Crystal, System, Theory, Remark, Surface deformation energy [eV], Adsorbate preparation energy [eV], Interaction energy between the deformed adsorbate and the deformed surface [eV], Nonlocal dispersion component of E_ads [eV], Adsorption ΔZPE [eV], Highest adsorbate harmonic frequency [cm^-1]
Cl₂ adsorbed on single-layer WS₂ without a substrate, molecularly adsorbed at 0.72 per nm², r²SCAN+rVV10, -, 0.00, 0.02, -0.27, -0.13, 0.01, 460
"SiBr₄/monoclinic ZrO₂(-111) adsorption system, bare surface", molecularly adsorbed at 0.75 per nm², r²SCAN+rVV10, "at best metastable, as a reacted form is lower in r2SCAN+rVV10", 0.04, 0.02, -0.95, -0.50, 0.01, 491
"O2 adsorbed on fluorinated α-Al2O3(0001), with 5.1 terminal F and 5.1 bridging F per nm²", "coverage 0.73 per nm², intact", r²SCAN+rVV10, -, 0.02, 0.00, -0.22, -0.11, 0.03, 1633
"C2H4 adsorbed on Ge(100)-(2×1), with one OH and one H on each dimer, and every OH on the same side of the row", "coverage 0.78 per nm², intact", r²SCAN+rVV10, "at best metastable, as a reacted form is lower in r2SCAN+rVV10", 0.02, 0.00, -0.35, -0.12, 0.04, 3223